LDA predicts that trigonal Cu8NiCo3 (P-3m1, no. 164) (remark: doubtful: it includes the strain energy of another functional's geometry) has a formation energy of 0.1 eV/atom.
rigid-ion Morse (force field) gives Mg2TiGeO6 (C2/m) (remark: without LO-TO splitting) a highest zone-center phonon frequency of 834 cm-1.
MACE-MPA-0 (machine-learned potential) predicts that tetragonal SnHgAu2Te4 (I-42m, no. 121) has a volume of 35 Å³/atom.
PBEsol predicts that tetragonal AgY3Mg2 (P4/mmm, no. 123) has a resistivity times mean free path, ρλ (in the basal plane) of 16.29 10⁻¹⁶ Ω m², a resistivity times mean free path, ρλ (along c) of 20.70 10⁻¹⁶ Ω m², a Poisson's ratio (Hill average) of 0.293, a longitudinal speed of sound in a polycrystal of 4.246 km/s, a transverse speed of sound in a polycrystal of 2.298 km/s and an elastic Debye temperature of 260.4 K.
MACE-MPA-0 (machine-learned potential) gives monoclinic Ti2Na2O5 (C2/m, no. 12) a formation energy of -2.8 eV/atom. When Ti2Na2O5 (phase not stated) is measured, the formation enthalpy is -2539.7 kJ/mol, or -2.9247 eV/atom (298 K).
PBEsol gives K2NaAg3Sb2 (R-3m) a formation energy of -0.2 eV/atom.
r²SCAN+D3(BJ)-ATM gives HfTi2Se6 (R-3) a volume of 23 Å³/atom.
r²SCAN predicts that orthorhombic AlGa2In2P5 (Imm2, no. 44) has a hole mass (harmonic mean over directions) of 0.252 m_e, a highest zone-centre vibration of the computed cell of 428.2 cm⁻¹ and an energy of mixing from Ga4AlP5 and In4AlP5 in the Imm2 structure of 10.83 meV/atom.
PBEsol gives tetragonal MgLi2SiSe4 (I-4, no. 82) an elastic constant C33 of 45.08 GPa, an elastic constant C44 of 20.43 GPa, a Poisson's ratio (Hill average) of 0.333, a longitudinal speed of sound in a polycrystal of 3.972 km/s, a transverse speed of sound in a polycrystal of 1.987 km/s and an elastic Debye temperature of 231.9 K.
SCAN+rVV10 gives monoclinic Hg3AsClI2 (Pm, no. 6) a formation energy of -0.4 eV/atom.
PET-OMat-S (machine-learned potential) predicts that Zn6S5Te (Cm) has a volume of 22 Å³/atom.
r²SCAN predicts that La4O (Pm-3m) (-1.6% biaxial strain in the (110) plane) has a lowest optical phonon at the zone centre (negative if imaginary) of 67.04 cm⁻¹.